Simulation summary

(0 0 1) GaHf2Sb3 surface [P-4m2, #115]; the study of adsorption in HSE06 (starting from r2SCAN's structures); hybrid-DFT (HSE06) adsorption energy for *H: -0.05 eV
(1 1 1) Ir6Zr2B surface [Fm-3m, #225]; the study of adsorption in HSE06 (starting from r2SCAN's structures); hybrid-DFT (HSE06) adsorption energy for *H: -0.946 eV
(11-20) Al2Cd2O5 surface [R3m, #160]; the study of adsorption in HSE06 (starting from r2SCAN's structures) (remark: at this coverage); hybrid-DFT (HSE06) adsorption energy for *H: -0.86 eV
(0001) Rh3Hf5 surface [P6_3/mcm, #193]; the study of adsorption in HSE06 (starting from r2SCAN's structures); hybrid-DFT (HSE06) adsorption energy for *H: -1.231 eV
(11-20) InCdSbTe surface [R3m, #160]; the study of adsorption in HSE06 (starting from r2SCAN's structures); hybrid-DFT (HSE06) adsorption energy for *H: 0.73 eV
HfNbSn [I4/mmm], (100) surface; the study of adsorption in HSE06 (starting from r2SCAN's structures); hybrid-DFT (HSE06) adsorption energy for *H: -1.533 eV
(0 0 1) BeHg3S4 surface [I-42m, #121]; the study of adsorption in HSE06 (starting from r2SCAN+rVV10's structures); hybrid-DFT (HSE06) adsorption energy for *H: 0.72 eV
(11-20) CuPO3 surface [R-3, #148]; the study of adsorption in HSE06 (starting from r2SCAN's structures); hybrid-DFT (HSE06) adsorption energy for *H: 0.60 eV